Simulation summary

Crystal	Symmetry	Case	Theory	Remark	Isotropic ¹³C hyperfine coupling constant [MHz]	Axial component b of the carbon-13 hyperfine tensor (A∥ = a + 2b) [MHz]	Atomic spin population (Voronoi partitioning) [electrons]
4H-SiC	P63mc	Zn on Si's site, 4H polytype, charge -1, spin 1/2, on the hexagonal site of Si, about Cs symmetry, nucleus: C with 4 Si at 1.88 to 1.89 Å, 2.94 Å from the atom with the most spin	PBEsol on HSE06 geometries	a mean over unlike nuclei or directions	6.58	3.75	0.035
cubic diamond (carbon)	-	Cu substitutional (Cu_C), charge -1, spin 1, about C2v symmetry, nucleus: C with 4 C at 1.54 to 1.56 Å, 2.86 Å from the atom with the most spin, mean of 2 alike	PBEsol on HSE06 geometries	-	5.08	0.58	0.009